First-principles data

1. PtMg (space group R-3m, rhombohedral): WC density of states N(E) averaged over approximately EF ± 0.2 eV 0.439 states/eV per atom, mean carrier speed at the Fermi energy 8.061 10⁵ m/s
2. Al5Ta3 (space group Pmmm, orthorhombic), biaxially strained by +2% in the (001) plane: LAK density of states N(E) averaged over approximately EF ± 0.2 eV 0.469 states/eV per atom
3. Ni2Pt3PdFe2 (space group Pmmm, orthorhombic): LAK density of states N(E) averaged over approximately EF ± 0.2 eV 0.516 states/eV per atom, spin polarization ratio near the Fermi energy -51.94 %, largest local spin magnetic moment μ_spin 3.481 Bohr magnetons
4. NbZrSr2O6 (space group P4/mmm, tetragonal), P4mm starting geometry: r²SCAN density of states N(E) averaged over approximately EF ± 0.2 eV 0.228 states/eV per atom, relative total energy (P4/mmm phase taken as zero) -0.02 meV per atom
5. Al6WTa (space group C2/m, monoclinic): LDA density of states N(E) averaged over approximately EF ± 0.2 eV 0.405 states/eV per atom
6. Al2PtTi (space group Pmn21, orthorhombic), at the lattice parameters of TiNiAl2: PBEsol density of states N(E) averaged over approximately EF ± 0.2 eV 0.645 states/eV per atom
7. Nb4CN3 (space group R-3m, rhombohedral): PBE density of states N(E) averaged over approximately EF ± 0.2 eV 0.426 states/eV per atom
8. Al2Co2Ti (space group I4/mmm, tetragonal): PBE density of states N(E) averaged over approximately EF ± 0.2 eV 0.880 states/eV per atom, spin polarization ratio near the Fermi energy -21.42 %, Voigt–Reuss–Hill shear modulus 67.58 GPa, E_Hill 174.8 GPa, C11 218.7 GPa, C12 74.05 GPa
9. Hg3SeTe2 (space group C222, orthorhombic): r²SCAN density of states N(E) averaged over approximately EF ± 0.2 eV 0.026 states/eV per atom
10. PbCr (space group P63/mmc, hexagonal), at the lattice parameters of CrSb: LDA density of states N(E) averaged over approximately EF ± 0.2 eV 1.137 states/eV per atom, mean carrier speed at the Fermi energy 2.760 10⁵ m/s, spin polarization ratio near the Fermi energy -35.37 %, largest local spin magnetic moment μ_spin 3.139 Bohr magnetons
11. ZnGeN2 (space group P-6m2, hexagonal): LDA (remark: doubtful) density of states N(E) averaged over approximately EF ± 0.2 eV 0.312 states/eV per atom
12. TiNbHfO6 (space group P3m1, trigonal): PBEsol density of states N(E) averaged over approximately EF ± 0.2 eV 0.417 states/eV per atom, spin polarization ratio near the Fermi energy 94.20 %, largest local spin magnetic moment μ_spin 0.495 Bohr magnetons
13. NiCoSi (space group P3m1, trigonal): PBEsol density of states N(E) averaged over approximately EF ± 0.2 eV 0.721 states/eV per atom
14. SnPtAlLi (space group F-43m, cubic), at the lattice parameters of LiMgPtSn: PBEsol+SOC density of states N(E) averaged over approximately EF ± 0.2 eV 0.255 states/eV per atom, mean carrier speed at the Fermi energy 6.723 10⁵ m/s
15. Hf3Zr2C2N3 (space group Cm): LAK density of states N(E) averaged over approximately EF ± 0.2 eV 0.218 states/eV per atom
16. AuPt3 (space group Cmmm, orthorhombic): r²SCAN density of states N(E) averaged over approximately EF ± 0.2 eV 1.084 states/eV per atom
17. Zr3BC2 (space group I4/mmm, tetragonal), at 16 gigapascals: optB88-vdW density of states N(E) averaged over approximately EF ± 0.2 eV 0.269 states/eV per atom
18. Mo2WNb2 (space group R-3m, rhombohedral), biaxially strained by -1% in the (0001) plane: LAK density of states N(E) averaged over approximately EF ± 0.2 eV 0.478 states/eV per atom
19. SnPdAu2 (space group Fm-3m, cubic): PBEsol density of states N(E) averaged over approximately EF ± 0.2 eV 0.473 states/eV per atom, mean carrier speed at the Fermi energy 7.347 10⁵ m/s
20. Nb2WCN2 (space group C2, monoclinic): rSCAN density of states N(E) averaged over approximately EF ± 0.2 eV 0.096 states/eV per atom
21. RuSe2 (space group P-3m1, trigonal): PBE+D3(BJ) density of states N(E) averaged over approximately EF ± 0.2 eV 1.216 states/eV per atom, mean carrier speed at the Fermi energy 2.940 10⁵ m/s, Voigt–Reuss–Hill shear modulus 19.17 GPa, E_Hill 52.74 GPa, energy relative to the pyrite phase 321.3 meV per atom, Poisson's ratio (Hill) 0.376
22. InBAsSb (space group R3m, rhombohedral): PBEsol (remark: doubtful) density of states N(E) averaged over approximately EF ± 0.2 eV 0.329 states/eV per atom
23. PbCdLi2 (space group P-6m2, hexagonal): WC density of states N(E) averaged over approximately EF ± 0.2 eV 0.459 states/eV per atom, mean carrier speed at the Fermi energy 8.732 10⁵ m/s
24. Cu, uniaxial strain ε = -0.8% along [110]: LDA density of states N(E) averaged over approximately EF ± 0.2 eV 0.298 states/eV per atom, mean carrier speed at the Fermi energy 10.87 10⁵ m/s
25. CdLaLi2 (space group Fm-3m, cubic), at the lattice parameters of Li2LaIn: PBE density of states N(E) averaged over approximately EF ± 0.2 eV 1.157 states/eV per atom, mean carrier speed at the Fermi energy 2.609 10⁵ m/s, Voigt–Reuss–Hill shear modulus 9.86 GPa, E_Hill 27.13 GPa, C11 50.37 GPa, C12 29.32 GPa
26. NbC (space group F-43m, cubic): PBE density of states N(E) averaged over approximately EF ± 0.2 eV 0.488 states/eV per atom, mean carrier speed at the Fermi energy 5.418 10⁵ m/s
27. CuSi3 (space group P-6m2, hexagonal): PBEsol (remark: doubtful) density of states N(E) averaged over approximately EF ± 0.2 eV 0.360 states/eV per atom, mean carrier speed at the Fermi energy 9.951 10⁵ m/s
28. NiAs-type NbS: r²SCAN density of states N(E) averaged over approximately EF ± 0.2 eV 0.648 states/eV per atom, mean carrier speed at the Fermi energy 5.370 10⁵ m/s
29. MoZrTi2Si4 (space group Pm, monoclinic): PBE density of states N(E) averaged over approximately EF ± 0.2 eV 0.566 states/eV per atom
30. ordered Zr0.25Ti0.75Si (space group Pm, monoclinic): WC density of states N(E) averaged over approximately EF ± 0.2 eV 0.311 states/eV per atom
31. hexagonal InNi2: PW91 (remark: doubtful) density of states N(E) averaged over approximately EF ± 0.2 eV 0.661 states/eV per atom
32. Al2SrSi2 (space group P-3m1, trigonal), uniaxial strain ε = +2% along [0001]: r²SCAN density of states N(E) averaged over approximately EF ± 0.2 eV 0.075 states/eV per atom, elastic strain energy 2.838 meV per atom, uniaxial stress (+ tensile, − compressive) 2.117 GPa